Computed values

At the r2SCAN+rVV10 level, orthorhombic Ba$_3$Sr$_4$O$_7$ (Immm, No. 71) shows a density of 5.54 g/cm³, an energy above competing phases of 36 meV/atom and a cohesive energy of 5.37 eV/atom.
According to DFT (r2SCAN), orthorhombic LaAu$_5$Zn (Pnma, No. 62) has a density of 14.35 g/cm³, an energy above competing phases of 5 meV/atom, a cohesive energy of 3.73 eV/atom and a states at Fermi level of 0.34 per eV per atom.
According to DFT (r2SCAN), cubic TiW$_3$ (Fm-3m, No. 225) has a density of 15.77 g/cm³, an energy above competing phases of 35 meV/atom, a cohesive energy of 7.19 eV/atom and a states at Fermi level of 0.78 per eV per atom.
According to DFT (r2SCAN), defect chalcopyrite ZnGa$_2$Te$_4$ has a density of 5.51 g/cm³, an energy above competing phases of -16 meV/atom and a cohesive energy of 2.79 eV/atom. In experiments on it, the density is 5.67 g/cm³ (defect chalcopyrite, structure assignment uncertain).
According to DFT (r2SCAN), monoclinic NaGeSbO$_5$ (C2/c, No. 15) has a density of 5.00 g/cm³, an energy above competing phases of -18 meV/atom and a cohesive energy of 4.53 eV/atom.
According to DFT (r2SCAN), cubic La$_2$C (Fd-3m, No. 227) has a density of 5.83 g/cm³, an energy above competing phases of 49 meV/atom, a cohesive energy of 5.33 eV/atom and a states at Fermi level of 0.68 per eV per atom.
At the DFT (r2SCAN) level, tetragonal Gd$_2$O$_2$Te (I4/mmm, No. 139) shows a density of 7.95 g/cm³, an energy above competing phases of -146 meV/atom and a cohesive energy of 6.39 eV/atom.
According to DFT (r2SCAN), orthorhombic Y$_2$NiGaGe$_5$ (Amm2, No. 38) has a density of 6.43 g/cm³, an energy above competing phases of 35 meV/atom, a cohesive energy of 4.45 eV/atom and a states at Fermi level of 0.36 per eV per atom.
According to DFT (r2SCAN), hexagonal AcIr$_6$Si$_4$ (P-6m2, No. 187) has a density of 14.75 g/cm³, an energy above competing phases of 14 meV/atom, a cohesive energy of 6.73 eV/atom and a states at Fermi level of 0.30 per eV per atom.
According to r2SCAN+rVV10, monoclinic Ag$_{16}$Zn$_8$CrSn$_7$Te$_8$S$_{24}$ (Cm, No. 8) has a density of 5.29 g/cm³, an energy above competing phases of 104 meV/atom, a cohesive energy of 3.30 eV/atom and a states at Fermi level of 0.00 per eV per atom.
According to DFT (r2SCAN), hexagonal NiRu$_5$ (P-62m, No. 189) has a density of 11.98 g/cm³, an energy above competing phases of 54 meV/atom, a cohesive energy of 5.96 eV/atom and a states at Fermi level of 0.86 per eV per atom.
According to DFT (r2SCAN), cubic Ca$_{12}$Be$_{17}$O$_{29}$ (F-43m, No. 216) has a density of 2.68 g/cm³, an energy above competing phases of 21 meV/atom and a cohesive energy of 6.02 eV/atom.
According to r2SCAN+rVV10, monoclinic La$_5$AsS$_4$ (C2/m, No. 12) has a density of 5.72 g/cm³, an energy above competing phases of 1 meV/atom, a cohesive energy of 6.00 eV/atom and a states at Fermi level of 0.49 per eV per atom.
According to r2SCAN+rVV10, monoclinic In$_{24}$RuAs$_7$Te$_{24}$ (Cm, No. 8) has a density of 5.70 g/cm³, an energy above competing phases of 96 meV/atom, a cohesive energy of 3.03 eV/atom and a states at Fermi level of 0.17 per eV per atom.
According to r2SCAN+rVV10, tetragonal Sb$_3$O$_2$S$_3$ (I4/mmm, No. 139) has a density of 5.41 g/cm³, an energy above competing phases of 110 meV/atom and a cohesive energy of 3.59 eV/atom.
At the DFT (r2SCAN) level, GaTaO4 (C2/m) shows a density of 7.01 g/cm³, an energy above competing phases of 11 meV/atom and a cohesive energy of 6.37 eV/atom.